monoclinic hafnium(IV) oxide (P21/c), O self-interstitial, C1-symmetric defect at the 3-fold O site, q = 0 by HSE06 at r2SCAN's lattice => bond length r(O–O) in the defect center 1.452 Å
InGaZnO4 (P2/m), Al on Zn's site next to interstitial O, Ga and Zn ordered in rows, charge +1, C1 symmetry by PBEsol at r2SCAN's lattice => bond length r(O–O) in the defect center 1.447 Å, average distance between the defect Al atom and 4 neighboring O atoms 1.841 Å
non-crystalline Si3N4 functionalized with NH2 at 4.3 groups/nm² and NH at 4.3 groups/nm², O atom (in O2; bonded to O, and to N of the surface) of reacted O2 (split into O (on N) and O (on Si)), areal coverage of 0.86 per square nanometer by r2SCAN+rVV10 (remark: one small patch, and a learned potential made the glass; the surface is metastable, as it has a lower form; other products may be lower) => d_O-O 1.62 Å, oxygen–nitrogen bond distance to the surface 1.32 Å, z − z(top heavy atom of the adsorbate-free surface) 0.2 Å
α-quartz SiO2 (P3221), interstitial O next to interstitial O, charge 0, C1 symmetry by PBEsol at r2SCAN's lattice => bond length r(O–O) in the defect center 1.215 Å
α-Al2O3 (R-3c), interstitial O, charge +1, C1 symmetry by PBEsol at r2SCAN's lattice => bond length r(O–O) in the defect center 1.370 Å
cubic diindium trioxide, O self-interstitial next to Ga incorporated on the In sublattice, defect charge 0, C1 point symmetry by HSE06 at r2SCAN's lattice => bond length r(O–O) in the defect center 1.452 Å
uncovered (0001) face of ruthenium, O atom (bonded to O, and to Ru of the surface) of intact adsorbed O2, areal coverage of 0.99 per square nanometer by r2SCAN+rVV10 (remark: at best metastable, as a reacted form is lower) => d_O-O 1.47 Å, oxygen–ruthenium bond distance to the surface 1.95 Å, z − z(top heavy atom of the adsorbate-free surface) 1.9 Å
beta-Ga2O3 (C2/m), interstitial O, charge 0, at a 3-fold site of O, C1 symmetry by RPBE at r2SCAN's lattice => bond length r(O–O) in the defect center 1.453 Å